{"compound": "C9H13Ga", "space_group": "P-1", "method": "r2SCAN+rVV10", "effective electron mass along a direction 2° from [010] [m_e]": 1.2, "me* at 7° from the ab-plane normal [m_e]": 6.4}